Simulation summary

interstitial H near the interface of amorphous Al2O3 on β-Ga2O3(-201), 5.3 Å into the amorphous Al2O3 from interface 1, bonded to 1 O at charge +1, bonded to 2 Al at charge -1 | r2SCAN (remark: one site in one model; a metastable level in HSE06; the same calculation in HSE06 missed its lab check) | transition level above valence band of β-Ga2O3 (0/-1) 1.67 eV